Q: What does r2SCAN on r2SCAN+rVV10 geometries give for a surface Ga atom (bonded to 3 N; 0.3 Å below the surface's top heavy atom; one of 6 alike) of bare GaN(10-10)?
A: The ground-state Bader charge of Ga is 1.50 e and the net Bader charge of the core-ionized gallium atom, core-hole charge included is 1.75 e.

Q: What does r2SCAN on r2SCAN+rVV10 geometries give for a surface Ga atom (bonded to 4 O, and to N of the adsorbate; 2.0 Å below the adsorbate-free surface's top heavy atom) beside intact adsorbed In(NMe2)3 on bare amorphous InGaZnO4 (coverage 0.86 per nm²) (remark: one small patch, and a learned potential made the glass)?
A: The ground-state Bader charge of Ga is 1.90 e and the net Bader charge of the core-ionized gallium atom, core-hole charge included is 2.26 e.